First-principles data

LaAgAu3 (space group Imm2) / PET-OMat-S (machine-learned potential) (remark: doubtful: the cell and its end members may not have kept one structure) / ΔE_mix vs. I4/mmm LaAu4 and I4/mmm LaAg4: -24.11 meV atom⁻¹